Computed values

optB86b-vdW predicts that In$_2$S$_3$ bilayer (α-In$_2$Se$_3$ type) with the upper layer fourfold side down on the lower layer fourfold side up, sliding from AcBbA BcCaB to AcBbA CaAbC (biaxially strained by -2%, stacking written from the bottom layer up, anion sites capitalized) (remark: not checked against measurements; a layer's own planes slip at some shifts, so it may keep its form only by symmetry; this method probably binds layers somewhat too strongly; a change to the β form may be easier than sliding) has a sliding barrier of 17.47 meV per unit cell and a sliding barrier per area of 1.394 meV/Å².